We ran HSE06 on Ti on Hf's site next to interstitial Li in monoclinic HfO2 (P21/c) (remark: some electrons of Li_i(-1) may be the host's own) and found that its binding energy (positive if they attract) (Fermi level at the conduction band's bottom) is 0.66 eV.